With HSE06 hybrid DFT, we obtain for orthorhombic O₄PtSe (Cmcm) (constrained to the NiSeO₄ lattice) a theoretical bandgap of 0.91 eV.